ωB97M-V//r2SCAN+rVV10 run on amorphous Al2O3 with 7.2 OH per nm², reaction C3H7Cl2Si* + H2 → C3H8Cl2Si + H* at a full inhibitor layer of trichloro(propyl)silane (bound by Si(nPr)Cl3 + H* → SiC3H7Cl2* + HCl; 2.7 per nm²), 1.11 nm² cell (remark: r2SCAN+rVV10 missed its lab check on layers' densities and losses; a higher saddle may lie on the way; one patch of a glass that a learned potential made; other bonds change too; the slab has a lower form) finished: activation barrier (from the adsorbed state) = 2.19 eV, transition-state energy (relative to the separated reactants) = 2.04 eV
DFT (LDA) run on perovskite compound NaTaO3, (001)-oriented film under -1% biaxial strain, Pnma phase (remark: not checked against measurements) finished: strain energy relative to the stress-free cell = 13.6 meV per formula unit, mean in-plane stress (positive if tensile) = -3.1 GPa